Computed values

r2SCAN+rVV10 predicts that the ligand transfer F* + MoO2Cl2 → Cl* + MoO2FCl, which hands Cl to a top Zn atom (originally bonded to 4 F and 1 O) on fluorinated (10-10)-oriented wurtzite ZnO, fluorine areal density 11.9×10¹⁴ cm⁻² (1.34 nm² surface cell) (remark: other bonds change too; the surface is metastable, as it has a lower form) has a Cl-Zn separation at the saddle point (bond formed in the reaction) of 2.26 angstrom, a Mo-F separation at the saddle point (bond formed in the reaction) of 2.64 angstrom, an interatomic Mo-Cl distance in the activated complex (bond cleaved by the reaction) of 3.12 angstrom and a lower bound on the imaginary frequency of the transition state of 23 cm⁻¹.